DFT results

rev-vdW-DF2 gives the band of the Si-O stretch of OH bonded to Si (mixed with the motion of the slab's own bonds; the higher in wavenumber of 2 such; one mode per cell) at the reacting site after the step O-H* + Hf(MeCp)2Me(OMe) → O-Hf(MeCp)2(OMe)* + CH4 on α-cristobalite SiO$_{2}$(101) surface with 4.9 single silanol groups per nm² (1.6 nm² surface cell) (remark: the product may have lower forms) an average bond length for the stretching mode of 1.620 Å.